{"compound": "Dy2Fe12P7", "space_group": "P-6", "method": "DFT-PBE", "E_f [eV/atom]": -0.7}
{"compound": "In2GaSb2As", "space_group": "P3m1", "method": "PET-OMat-S (machine-learned potential)", "E_f [eV/atom]": -0.1}
{"compound": "CdScS₂Cl", "space_group": "P2/m", "method": "DFT-r2SCAN", "remark": "doubtful: it includes the strain energy of another functional's geometry", "E_f [eV/atom]": -1.4}
{"compound": "Fe2CoNi", "space_group": "P4/mmm", "method": "DFT-r2SCAN", "remark": "doubtful: it includes the strain energy of another functional's geometry", "E_f [eV/atom]": -0.1}